Q: What does DFT (r2SCAN) give for TiFe2Pt (P4/mmm)?
A: The DOS at E$_{F}$ with SOC is 0.68 per eV per atom and the cohesion energy calculated with SO coupling is 5.17 eV atom⁻¹.

Task: estimate the r²SCAN shifted to the HSE06 gap result for hexagonal dysprosium hydroxide (remark: 4f levels left out).
Answer: direct absorption edge (α = 1 μm⁻¹) 5.56 eV, theoretical absorption onset energy minus bandgap 0.06 eV, direct absorption edge (α = 10 μm⁻¹) 6.61 eV, linear absorption coefficient (direct transitions, 589 nm) 0.00 per μm and ideal PCE at 0.5 μm absorber thickness (direct transitions only) 0.0 %

Q: What does hybrid DFT (HSE06) give for MgMnO$_{2}$ (Pmmn)?
A: The theoretical bandgap energy is 3.6 eV.

Task: estimate the DFT (r2SCAN) result for ZrCu$_{2}$Zn$_{3}$ (P6$_{3}$/mmc).
Answer: λ at the reflectance dip 470 nm and reflectance at the dip minimum 42 %

Task: estimate the r²SCAN+rVV10 result for C$_{18}$H$_{14}$F$_{4}$I$_{2}$N$_{4}$ (C2/m).
Answer: electron DOS mass m$_{de}$ 6.9 m_e, conduction band effective density of states N$_{c}$ at 300 K 4.5e+20 per cm³, energy difference between the first and second conduction bands 0.38 eV, hole effective mass m$_{p}$* 4.7 m_e, valence-band density-of-states effective mass 5.0 m_e and effective valence band density of states (300 K) 2.8e+20 per cm³

Task: estimate the DFT (r2SCAN) result for TiMo7 (R-3m).
Answer: nearest-neighbour spacing d(Mo–Mo) 2.69 Å and first-neighbor distance r(Ti–Mo) 2.73 Å

Q: What does r²SCAN shifted to the HSE06 gap give for Na3PO3Se (R3c)?
A: The index of refraction at 589 nm for light polarized perpendicular to the c-axis is 1.71 and the index of refraction for c-polarized light (589 nm) is 1.85.

Task: estimate the DFT (r2SCAN) result for La$_{2}$Pd$_{9}$Ga (Cmmm).
Answer: N_5d(E$_{F}$) of La in states/(eV·La atom) 0.33, N_4f(E$_{F}$) of La in states/(eV·La atom) 0.039, N_4d(E$_{F}$) of Pd in states/(eV·Pd atom) 0.31, N_4s(E$_{F}$) of Ga in states/(eV·Ga atom) 0.058 and N_4p(E$_{F}$) of Ga in states/(eV·Ga atom) 0.47